Calculated properties

According to HSE06 hybrid DFT, Hg2Mg3Te5 (R3m, No. 160) (at 4 GPa) has a lowest optical phonon frequency at Γ (imaginary shown as negative) of 14.74 cm^-1.